Simulation summary

| formula | space group | system | method | cell volume per atom [Å3/atom] |
|---|---|---|---|---|
| orthorhombic magnesium mercury zinc telluride MgHg2Zn2Te5 | Imm2 | - | DFT (r2SCAN) | 32 |
| tetragonal copper niobium antimonide CuNb2Sb3 | P-4m2 | +0.75% uniaxial strain along [001] | DFT-PBEsol | 19 |
| monoclinic Li2In2TeSe3 | C2 | - | DFT (r2SCAN) | 28 |
| tetragonal zirconium indium silicide ZrInSi2 | P4/mmm | - | hybrid DFT (HSE06) | 18 |